| formula | space group | theory | result |
|---|---|---|---|
| PdRhHf4 | Cmmm, No. 65 | r2SCAN | reflectivity for light of wavelength 450 nm 52 %; reflectivity for light of wavelength 550 nm 55 %; reflectivity for light of wavelength 633 nm 59 %; reflectivity for light of wavelength 650 nm 58 % |
| U3SrCs2Se8 | R3m, No. 160 | r2SCAN+rVV10 | magnetisation μ0M 0.13 T |
| BiIrBa2N | P4/mmm, No. 123 | r2SCAN+rVV10 | unscreened plasma frequency 4.08 eV; vF,rms 7.47 ×10⁵ m/s; interconnect figure of merit ρλ 23.4 ×10⁻¹⁶ Ω m²; plasma frequency along the direction where it is lowest 1.40 eV; largest principal plasma frequency 6.79 eV; best-axis ρλ 8.73 ×10⁻¹⁶ Ω m² |
| Ir4Ru2Ni3 | C2/m, No. 12 | r2SCAN | absorption cross section per particle volume (C_abs/V) for a small sphere immersed in water, 400 to 700 nm 6.7 μm²/μm³; absorption cross section per particle volume (C_abs/V) for a small sphere immersed in water, 700 to 1350 nm 1.9 μm²/μm³ |
| Ga2Nb3TaC2 | P3m1, No. 156 | r2SCAN | modulus of rigidity (G) 115 GPa; elastic modulus 288 GPa; negative ratio of transverse to axial strain 0.25; ρ 8.99 g/cc; bulk modulus B 193 GPa; Ranganathan–Ostoja-Starzewski anisotropy index 0.32 |
| In2Pt2Sr | C2/m, No. 12 | r2SCAN | Sr 4d projected DOS at the Fermi level (states/eV per Sr atom) 0.24; Pt 5d projected DOS at the Fermi level (states/eV per Pt atom) 0.25; In 5s projected DOS at the Fermi level (states/eV per In atom) 0.077; In 5p projected DOS at the Fermi level (states/eV per In atom) 0.36 |
| Bi2Eu2Sr2O | I4/mmm, No. 139 | r2SCAN+rVV10 | principal component of the electric field gradient at the oxygen site 3.64 ×10²¹ V/m²; η of the EFG at O 0.00; size of the O NMR quadrupolar coupling CQ 2.26 MHz; highest ν_NQR(O) 0.677 MHz |
| SrNiSn3 | I4mm | r2SCAN | heat of formation -0.44 eV/atom |